{"formula": "ordered Mg0.5Zn0.5O(11-20)", "sg": "P-6m2", "case": "5.3 Å thick film", "xc": "PBE", "average nearest-neighbor distance [Å]": 1.979, "film thickness (nucleus to nucleus) [Å]": 3.632, "shortest interatomic contact [Å]": 1.961}
{"formula": "ZnCuSrGe2(100)", "sg": "I-4m2", "case": "8.5 Å thick film", "xc": "PBEsol", "average nearest-neighbor distance [Å]": 2.591, "film thickness (nucleus to nucleus) [Å]": 6.749, "shortest interatomic contact [Å]": 2.400}
{"formula": "NiPtMo(100)", "sg": "Imm2", "case": "5.4 Å thick film", "xc": "PBEsol", "average nearest-neighbor distance [Å]": 2.494, "film thickness (nucleus to nucleus) [Å]": 3.874, "shortest interatomic contact [Å]": 2.473}
{"formula": "ReTiSi", "case": "slab model of the (10-10) surface, slab thickness of about 8 Å, indexed in the ordered cell, Re atoms nearest the surface replaced with Mo", "xc": "PBEsol", "average nearest-neighbor distance [Å]": 2.479, "thickness d from the bottommost to the topmost atom [Å]": 6.153, "distance from a substituent to the closest unsubstituted atom of the slab [Å]": 2.439}
{"formula": "CsC8", "sg": "P6/mmm", "case": "(10-10) surface, 4.3 Å film", "xc": "PBEsol", "average nearest-neighbor distance [Å]": 1.487, "film thickness (nucleus to nucleus) [Å]": 3.584, "shortest interatomic contact [Å]": 1.242}
{"formula": "NiAs-type zirconium monotelluride(11-20)", "case": "7.5 Å thick film", "xc": "PBE", "average nearest-neighbor distance [Å]": 2.833, "film thickness (nucleus to nucleus) [Å]": 6.195, "shortest interatomic contact [Å]": 2.757}
{"formula": "δ′-Ti2N", "sg": "I41/amd", "case": "(100) surface, 8.2 Å film", "xc": "PBEsol", "average nearest-neighbor distance [Å]": 2.016, "film thickness (nucleus to nucleus) [Å]": 6.348, "shortest interatomic contact [Å]": 1.984}
{"formula": "Bi2Ni(001)", "sg": "C2/m", "case": "16.4 Å thick film", "xc": "PBE", "average nearest-neighbor distance [Å]": 2.674, "film thickness (nucleus to nucleus) [Å]": 14.22, "shortest interatomic contact [Å]": 2.573}